DFT results

Compound & Space group & Functional & r.m.s. amplitude of vibration of hafnium parallel to the a axis at 298 K [angstrom] & r.m.s. amplitude of vibration of hafnium parallel to the b axis at 298 K [angstrom] & rms displacement of Hf along c at 298 K [angstrom] & r.m.s. amplitude of vibration of titanium parallel to the a axis at 298 K [angstrom] & r.m.s. amplitude of vibration of titanium parallel to the b axis at 298 K [angstrom] & rms displacement of Ti along c at 298 K [angstrom] \\
\hline
HfTiS₆ (hafnium titanium sulfide) & Pm & r²SCAN+rVV10 & 0.085 & 0.063 & 0.083 & 0.092 & 0.069 & 0.085 \\